Compound	System	Theory	Remark	Wavefunction weight on layer 1 from the bottom at the conduction band edge E_c [%]	Wavefunction weight on layer 2 from the bottom at the conduction band edge E_c [%]	Wavefunction weight on layer 3 from the bottom at the conduction band edge E_c [%]	Wavefunction weight on layer 4 from the bottom at the conduction band edge E_c [%]
4-layer WSe2 slab with the stacking sequence AbA BcB AbA BcB	stacking notation starts at the bottom, capitals mark anions	HSE06 on r²SCAN+rVV10 geometries	not checked against measurements	15	31	40	14
AbA/BcB/CaC/AcA-stacked 4-layer WS2	stacking notation starts at the bottom, capitals mark anions	rev-vdW-DF2 with spin-orbit coupling	not checked against measurements	36	41	20	3
a 4-layer stack of BN in Ab Bc Ab Ba stacking	sites lettered from the bottom, anions in capitals	r²SCAN+rVV10	not checked against measurements	8	48	34	11
a 4-layer stack of MoS2 in AbA BcB CbC BaB stacking	sites lettered from the bottom, anions in capitals	r²SCAN+rVV10	not checked against measurements	100	0.00	0.00	0.00